r²SCAN+D3(BJ) gives CdSnBiSb (space group I2$_{1}$2$_{1}$2$_{1}$) (remark: doubtful: it includes the strain energy of another functional's geometry) an energy of mixing from CdSnBi2 and CdSnSb2 in the I-42d structure of -0.279 meV/atom.